Calculated properties

HSE06 predicts that the (10-10) surface of Ca3Mg2Cu2Sb4 (space group P-3m1) (ending in half a plane of Ca over MgCuSb2, from the bulk band edges) has an ionization energy of 2.5 eV.